First-principles data

HSE06 gives an yttrium-for-zirconium substitution in ordered Hf0.5Zr0.5O2 (Pc, #7) (polar orthorhombic phase, Hf and Zr in alternate (001) planes, charge 0, spin 1/2, about C1 symmetry, nucleus: Hf with 7 O at 2.03 to 2.28 Å, 4.53 Å from the atom with the most spin) (remark: a lower, rearranged state exists; the isotropic part lacks core polarization) a principal ¹⁷⁷Hf hyperfine value (smallest in size) of -0.27 MHz, a principal ¹⁷⁷Hf hyperfine value (middle in size) of -0.43 MHz and a principal ¹⁷⁷Hf hyperfine value (largest in size) of 5.61 MHz.
HSE06 predicts that Al on Hf's site next to Ti on Hf's site in HfO2 (Pca21) (charge 0, spin 1/2, about C1 symmetry, nucleus: Hf with 7 O at 2.06 to 2.32 Å, 3.54 Å from the atom with the most spin) (remark: a lower, rearranged state exists; the electron may be partly the host's own; the isotropic part lacks core polarization) has a principal ¹⁷⁷Hf hyperfine value (smallest in size) of -3.86 MHz, a principal ¹⁷⁷Hf hyperfine value (middle in size) of -4.66 MHz and a principal ¹⁷⁷Hf hyperfine value (largest in size) of -4.75 MHz.
HSE06 predicts that a hafnium-for-aluminum substitution paired with a nitrogen vacancy in wurtzite AlN (P6_3mc, #186) (charge +1, spin 1/2, about Cs symmetry, nucleus: Hf with 4 N at 2.04 to 2.88 Å, part of the defect and with the most spin) (remark: hardly checked against measurements for such a metal; the orbital term is left out, and may be large; the isotropic part lacks core polarization) has a principal ¹⁷⁷Hf hyperfine value (smallest in size) of -8.16 MHz, a principal ¹⁷⁷Hf hyperfine value (middle in size) of 12.2 MHz and a principal ¹⁷⁷Hf hyperfine value (largest in size) of 84.2 MHz.